compound & system & method & remark & result \\
\hline
In-Ga-Zn oxide (amorphous, 3:1:1 metal atomic ratio) & O atom (neighbours Ga at 1.91 Å (which has 5 O), In at 2.07 Å (5 O), In at 2.15 Å (6 O)), defect-free quenched configuration #5, spectral broadening 1 eV, measured ZnO peak used as the energy calibration standard & r2SCAN with half a core hole & not checked against measurements; a learned potential made the glass & maximum cross-section σ$_{max}$ of the 1st of 4 O K-edge absorption peaks 0.80 Mb; absolute height of the 2nd of 4 peaks in the oxygen K-edge absorption spectrum 0.95 Mb; O K-edge absorption cross section at the 3rd of 4 peaks 0.84 Mb; O K-edge absorption cross section at the 4th of 4 peaks 0.50 Mb \\
molybdenum (100) (clean starting surface, added fluorine coverage 7.6 nm⁻²) & recoil ejection of F from the surface, single trajectory, F bonded to 2 Mo atoms of the slab and 0.01 Å lower than the highest atom, given 6.058 eV of kinetic energy along the outward normal, 0.79 nm² supercell, T = 0 K & r2SCAN molecular dynamics & the fragment may still share charge with the slab where its flight was stopped & F restoring force (t = 7.08 fs) 2.96 eV/Å; F restoring force (t = 15.23 fs) 2.80 eV/Å; F restoring force (t = 23.38 fs) 1.96 eV/Å; F restoring force (t = 35.24 fs) 1.67 eV/Å \\